Simulation summary

Crystal & Case & Method & ε$_{HOMO}$ of the starting slab relative to the vacuum level [eV] & E$_{LUMO}$ of the slab vs. vacuum (before the step) [eV] & Outward dipole change Δμ per cell (TS − initial surface) [e Å] \\
\hline
α-cristobalite SiO$_2$(101) slab with 4.9 single Si–OH groups per square nanometer of surface & reaction O-B(OMe)2* + H2O → O-B(OH)(OMe)* + MeOH (co-reactant's ligand exchange; following O-H* + B(OMe)3 → O-B(OMe)2* + MeOH; the grafted B is bonded to one O of the surface), 1.63 nm² cell & r2SCAN+rVV10 & -7.38 & -1.29 & 0.03 \\